Computed values

Q: What does r²SCAN+U give for ZnCoF6 [P-31c]?
A: The V/N is 11 A^3/atom.

Task: estimate the r²SCAN result for Y5AgSn3 [P63/mcm].
Answer: V/N 27 A^3/atom

Task: estimate the r²SCAN+rVV10 result for MgSnF4 [No. 5].
Answer: V/N 14 A^3/atom

Task: estimate the r²SCAN result for LaCrOSe2 [No. 12].
Answer: V/N 19 A^3/atom

Q: What does r²SCAN+U+rVV10 give for Ti2I2BrCl [No. 31]?
A: The V/N is 30 A^3/atom.

Task: estimate the r²SCAN+rVV10 result for Ba6TlSb2I3 [No. 12].
Answer: V/N 45 A^3/atom

Task: estimate the r²SCAN+rVV10 result for Ag(BF4)2 [No. 12].
Answer: V/N 11 A^3/atom

Q: What does r²SCAN give for La3Rh4Ga2 [C2/m]?
A: The V/N is 21 A^3/atom.